According to PET-OMat-S (machine-learned potential), MgZnO2(11-20) surface in #156 (9.9 Å film) has a surface energy of 1.13 J/m².
According to optB88-vdW, Mg incorporated on the Al sublattice (Mg(Al)) in InAlPAs in #25 (1 in 8) (remark: doubtful: it includes the strain energy of another functional's geometry) has a substitution energy of 0.75 eV.
At the LDA level, Ni2Al5(11-20) surface in #166 (7.0 Å film) (remark: doubtful) shows a density of states within about 0.2 eV of the Fermi level of 0.499 states/eV per atom.
According to PBEsol, HfZr3O8 in C222 has a mean electron effective mass of 0.61 electron masses.
At the HSEsol level, a (11-20) film of Bi (about 12 Å thick, with Sn for the outermost Bi) shows a computed band gap of 0.00 eV.
According to PBE0@PBE, a 2D sheet of Sn2SSe3 in #6 (1 layer) (remark: doubtful) has an electron affinity of 4.85 eV.
According to HSE06, the (010) surface of GeSi3 in P21/m (5.8 Å film, hydrogen-capped) has a computed smallest direct gap of 3.150 eV.
According to PBEsol, Mo incorporated on the Nb sublattice (Mo(Nb)) in Ta4NbN5 in #187 (1 in 4) has a substitution energy of 1.51 eV.
At the PBE+D3(BJ) level, a neutral N vacancy (V(N)) (site 1 of 4) in InAl3N4 in #156 (32-atom cell) (remark: doubtful) shows a computed widest gap near the Fermi level of 1.561 eV.
According to HSE06, a (11-20)-oriented film of AlBAs2 (about 9 Å thick ({110} on the underlying cubic axes), with Sb for the outermost As) has a computed band gap of 1.03 eV.
According to PBEsol, CdZnNCl(11-20) surface in #160 (3.5 Å film) has a mean distance to the nearest neighbour of 2.052 Å, a distance between the film's outermost nuclei of 2.021 Å and a shortest distance between two atoms of 1.830 Å.
At the PBE level, the (001) surface of ZrTi4N5 in Immm (7.6 Å film) shows a density of states within about 0.2 eV of the Fermi level of 0.559 states/eV per atom.
At the MACE-MPA-0 (machine-learned potential) level, BeNi3Al2 in #65 shows a shear modulus (Hill average) of 77.28 GPa and a Young's modulus (Hill average) of 201.9 GPa.
According to PBEsol+D3(BJ), As incorporated on the Si sublattice (As(Si)) in Ge7Si in #146 (1 in 4) (remark: doubtful: it includes the strain energy of another functional's geometry) has a substitution energy of 0.10 eV.
According to PBE, Cd3Ga2SnO8 in #8 (remark: doubtful: it includes the strain energy of another functional's geometry) has a formation energy of -1.38 eV per atom.
At the LDA level, In incorporated on the Ga sublattice (In(Ga)) (site 3 of 3) in Y2CoGa8 in #123 (12.5% In) shows a lattice constant a of 4.196 Å, a lattice constant c of 10.87 Å, a mean distance from the doped site to its 12 nearest neighbours of 2.982 Å and a change in volume per atom of 3.616 %.
At the PBE level, TaWSi4(010) surface in #65 (4.0 Å film) shows a density of states within about 0.2 eV of the Fermi level of 1.065 states/eV per atom.
At the PBEsol level, NiAgCu2(100) surface in #119 (7.4 Å film) shows a surface energy of 1.67 J/m².
According to MACE-MPA-0 (machine-learned potential), the (110) surface of TiO2(B) in C2/m (10.6 Å film) has a surface energy of 0.56 J/m². In experiments on TiO2 (rutile, P42/mnm), the mean surface energy is 2.2 J/m² (calorimetry).
At the SevenNet-0 (machine-learned potential) level, a neutral O vacancy (V(O)) in layered α-lithium metaaluminate (under -0.75% of biaxial strain in the (0001) plane ({111} on the underlying cubic axes), 28-atom cell, from the pure elements) shows a formation energy of 7.97 eV.
According to r2SCAN, Cd incorporated on the Sn sublattice (Cd(Sn)) (site 4 of 4) in Ag5CuSn2 in #6 (12.5% Cd) has a lattice constant a of 7.829 Å, a lattice constant b of 4.710 Å, a lattice constant c of 7.874 Å, a mean distance from the doped site to its 12 nearest neighbours of 2.938 Å and a change in volume per atom of -0.760 %.
According to PBE+D3(BJ), N incorporated on the O sublattice (N(O)) (site 2 of 5) in GeSiO4 in #5 (4.17% N) has a net spin moment of the cell of 1 μB and a largest spin moment on one atom of 0.526 μB.
At the PET-OMat-S (machine-learned potential) level, In4Ga4As4Bi3Sb in R3m shows an elastic constant C44 of 20.27 GPa, a highest zone-centre vibration of the computed cell of 224.4 cm⁻¹, an energy of mixing from InGaAsBi and InGaAsSb in the R3m structure of 1.066 meV/atom, a Poisson's ratio (Hill average) of 0.261, a longitudinal speed of sound in a polycrystal of 3.489 km/s and a transverse speed of sound in a polycrystal of 1.984 km/s.
According to PBE+D3(BJ), a sheet of NbWSe4 in Pmn21 (1 layer) has a work function of 5.44 eV.